gold (Au) in #225, nitrogen interstitial at the 60-degree dislocation with a 1/2⟨110⟩ Burgers vector, Burgers vector b = 1/2⟨110⟩, ξ = ⟨110⟩, glide on (111), linear defect density of 1 per 8.7 Å by GGA-PBEsol => bulk value of the shortest N bond length 2.04 Å, net charge on the nitrogen atom from Löwdin population analysis, in the bulk -1.02 e